At the r2SCAN level, trigonal In2N4Ti5 (P-3m1) shows a net magnetic moment μ of 0.00 μ_B/atom.
At the HSE06 level, TlAlS2 (C2/m) shows a net magnetic moment μ of 0.00 μ_B/atom.
According to r2SCAN+rVV10, tetragonal S4WZn (I-4) has a net magnetic moment μ of 0.00 μ_B/atom.
According to PBE, CaF2-type In2Pt has a net magnetic moment μ of 0.00 μ_B/atom.
According to r2SCAN, rhombohedral NbPt8Ti (R-3m) has a net magnetic moment μ of 0.00 μ_B/atom.
According to r2SCAN+rVV10, orthorhombic ClF3Th (Pnma) has a net magnetic moment μ of 0.00 μ_B/atom.
At the r2SCAN level, orthorhombic LaPt (Cmcm) shows a net magnetic moment μ of 0.00 μ_B/atom.
According to r2SCAN+D3, rhombohedral BrF4LaSr (R3m) has a net magnetic moment μ of 0.00 μ_B/atom.